{"compound": "InAlSe2", "space_group": "#2", "method": "PET-MAD-S 1.6 (machine-learned potential)", "mean atomic volume [Å³ per atom]": 28.0}
{"compound": "Sc2In2Al3N7", "space_group": "#166", "method": "DFT (r2SCAN)", "lattice parameter a [angstrom]": 3.090, "c [angstrom]": 53.01}
{"compound": "V2MoAu", "space_group": "#123", "system": "(1 1 0) facet, film thickness 4.4 Å", "method": "DFT (PBEsol)", "electron work function [eV]": 4.67}
{"compound": "SrInP", "space_group": "#62", "system": "(1 0 0) facet, film thickness 14.8 Å", "method": "SCAN+rVV10", "electron work function [eV]": 4.09}